Crystal & Method & Remark & Relative stability of substitutional Zn (energy above the lowest-energy Zn state there) [eV] & Energy of the Zn–vacancy pair on the Ir lattice sites above the Zn ground-state configuration there [eV] \\
\hline
zinc diffusion in bulk face-centered cubic iridium & PBEsol & the same calculation in r2SCAN missed its lab check & 0.00 & 1.88 \\